Computed values

1. Zn2GeSiP4 (space group I-4), (100) surface: r²SCAN+rVV10 surface energy 1.20 J m⁻²